Simulation summary

Task: estimate the SevenNet-l3i5 (machine-learned potential) result for a sulfur substitutional on phosphorus in rhombohedral InGaPAs (space group R3m, no. 160) (substituted fraction x = 1/7).
Answer: substitution energy E_sub -0.6 eV

Q: What does LAK give for a copper substitutional on palladium in tetragonal palladium cobalt silicide (PdCoSi4) (space group P4/mmm, no. 123) (substituted fraction x = 1/4) (remark: doubtful: it includes the strain energy of another functional's geometry)?
A: The substitution energy E_sub is 1.1 eV.

Q: What does DFT-PBE give for an aluminum substitutional on zinc in tetragonal Y2PtZn intermetallic (space group P4/mmm, no. 123) (substituted fraction x = 1/8)?
A: The substitution energy E_sub is -0.1 eV.

Q: What does PBE+D3 give for a boron substitutional on silicon in tetragonal silicon(IV) oxide (space group I41/amd, no. 141) (substituted fraction x = 1/10) (remark: doubtful: it includes the strain energy of another functional's geometry)?
A: The substitution energy E_sub is 5.3 eV.

Q: What does MACE-MPA-0 (machine-learned potential) give for a silver substitutional on cadmium in cubic perovskite caesium cadmium fluoride (space group Pm-3m, no. 221) (substituted fraction x = 1/7)?
A: The substitution energy E_sub is 3.1 eV.

Task: estimate the DFT-PBE result for an oxygen substitutional on chlorine in monoclinic Na2HCl (space group C2/m, no. 12) (biaxially strained by +0.5% in the (10-10) plane ({211} in cubic notation), substituted fraction 1/9).
Answer: substitution energy E_sub 2.3 eV

Q: What does DFT-PBEsol give for a fluorine substitutional on nitrogen in hexagonal rhenium nitride (Re2N) (space group P63/mmc, no. 194) (substituted fraction x = 1/8)?
A: The substitution energy E_sub is 1.3 eV.

Task: estimate the MACE-MPA-0 (machine-learned potential) result for Nb substituting for Ti (site 1 of 2) in Ti4Co4SbAs3 (space group P-43m) (1 in 8).
Answer: substitution energy E_sub 1.0 eV

Q: What does DFT (LDA) give for a bismuth substitutional on selenium (next to 3 Ta) in trigonal TaWSe2Te2 (space group P3m1, no. 156) (doped at 1 in 8, biaxially strained by +2% in the (0001) plane) (remark: doubtful: it includes the strain energy of another functional's geometry)?
A: The substitution energy E_sub is 2.3 eV.

Task: estimate the DFT-r2SCAN result for Ge substituting for P in Li2PNO2 (space group Cmc21) (1 in 6).
Answer: substitution energy E_sub 4.7 eV

Q: What does DFT-PBEsol give for an indium substitutional on gallium in trigonal copper gallium scandium oxide (Cu2GaScO4) (space group P-3m1, no. 164) (substituted fraction x = 1/4)?
A: The substitution energy E_sub is 0.7 eV.

Q: What does PET-OMat-S (machine-learned potential) give for a mercury substitutional on gold in auricupride (AuCu3) (substituted fraction x = 1/8)?
A: The substitution energy E_sub is 0.8 eV.

Q: What does MACE-MPA-0 (machine-learned potential) give for an iodine substitutional on selenium in trigonal ordered HgS0.5Se0.5 (space group P3m1, no. 156) (substituted fraction x = 1/9)?
A: The substitution energy E_sub is -0.1 eV.

Task: estimate the DFT (LDA) result for an antimony substitutional on lead in orthorhombic scandium lead tantalum oxide (ScPb2TaO6) (space group Amm2, no. 38) (substituted fraction x = 1/6) (remark: doubtful: it includes the strain energy of another functional's geometry).
Answer: substitution energy E_sub 1.5 eV

Q: What does PET-OMat-S+D3(BJ) (machine-learned potential) give for a zinc substitutional on aluminum in monoclinic In2AlGaAs3Sb (space group Pm, no. 6) (substituted fraction x = 1/4)?
A: The substitution energy E_sub is 0.5 eV.

Task: estimate the PET-MAD-S 1.6 (machine-learned potential) result for a silicon substitutional on arsenic (next to 3 Al and 1 Ga) in monoclinic ordered Ga0.2Al0.8As (space group Cm, no. 8) (substituted fraction x = 1/15).
Answer: substitution energy E_sub 1.9 eV

Task: estimate the PET-OMAD-S (machine-learned potential) result for Pb substituting for Ge (next to 6 Co and 3 Ti) in Ti3Co3Ge2Si (space group P3) (1 in 6).
Answer: substitution energy E_sub 2.4 eV

Task: estimate the DFT-PBEsol result for Al substituting for Si (10-fold site) in CoNiSi4 (space group Pmmn) (1 in 16).
Answer: substitution energy E_sub 0.0 eV

Task: estimate the DFT-r2SCAN result for a phosphorus substitutional on nitrogen (site 2 of 6) in monoclinic ordered Ga0.875Al0.125N (space group Cm, no. 8) (substituted fraction x = 1/24).
Answer: substitution energy E_sub 2.4 eV

Q: What does DFT-PBEsol give for an arsenic substitutional on tin in ζ′-Au5Sn (substituted fraction x = 1/4) (remark: doubtful)?
A: The substitution energy E_sub is 0.8 eV.

Q: What does DFT-PBE give for a tantalum substitutional on tungsten in hexagonal ordered W0.5Mo0.5Te2 (space group P-6m2, no. 187) (doped at 1 in 4, biaxially strained by -1.6% in the (0001) plane) (remark: doubtful: it includes the strain energy of another functional's geometry)?
A: The substitution energy E_sub is -0.8 eV.

Task: estimate the DFT-PBEsol result for a silicon substitutional on scandium in hexagonal scandium aluminum nitride (ScAl2N3) (space group P63mc, no. 186) (substituted fraction x = 1/6).
Answer: substitution energy E_sub 1.5 eV

Q: What does MACE-MPA-0 (machine-learned potential) give for an aluminum substitutional on tin in orthorhombic silver tin antimonide (Ag6SnSb) (space group Pmm2, no. 25) (substituted fraction x = 1/4)?
A: The substitution energy E_sub is 0.0 eV.

Q: What does PET-OMat-S (machine-learned potential) give for a silver substitutional on cadmium in zinc-blende cadmium(II) telluride (space group F-43m, no. 216) (substituted fraction x = 1/16)?
A: The substitution energy E_sub is 0.9 eV.

Q: What does DFT-PBE give for a sulfur substitutional on phosphorus (site 2 of 3) in tetragonal zinc lead tin phosphide (Zn3PbSn2P6) (space group P-4m2, no. 115) (substituted fraction x = 1/12)?
A: The substitution energy E_sub is -0.2 eV.

Task: estimate the DFT-PBEsol result for Sr substituting for Ba in Ba2ZrPbO6 (space group Fm-3m) (1 in 8).
Answer: substitution energy E_sub 0.3 eV

Task: estimate the DFT-r2SCAN result for a gallium substitutional on indium (next to 10 Au and 2 Ni) in orthorhombic Ni5Au7AgIn3 intermetallic (space group Amm2, no. 38) (substituted fraction x = 1/6) (remark: doubtful: it includes the strain energy of another functional's geometry).
Answer: substitution energy E_sub 0.2 eV

Task: estimate the PBE+D3 result for C substituting for N (site 2 of 6) in Ga5AlN6 (space group P3m1) (1 in 24) (remark: doubtful: it includes the strain energy of another functional's geometry).
Answer: substitution energy E_sub 3.7 eV

Q: What does optB88-vdW give for Ga substituting for Si in Ag2ZnSiO4 (space group Pc) (1 in 4) (remark: doubtful: it includes the strain energy of another functional's geometry)?
A: The substitution energy E_sub is 5.0 eV.

Q: What does r²SCAN+D4 give for N substituting for P in Al4PAs2Sb (space group P-42m) (1 in 8)?
A: The substitution energy E_sub is 0.4 eV.

Task: estimate the DFT-r2SCAN result for a phosphorus substitutional on selenium (site 2 of 2) in trigonal Cd3SeTe2 (space group P3m1, no. 156) (substituted fraction x = 1/6).
Answer: substitution energy E_sub 2.2 eV

Task: estimate the DFT-PBE result for a cadmium substitutional on indium (site 4 of 4) in trigonal indium aluminum antimonide (In2AlSb3) (space group P3m1, no. 156) (substituted fraction x = 1/12) (remark: doubtful: it includes the strain energy of another functional's geometry).
Answer: substitution energy E_sub 0.4 eV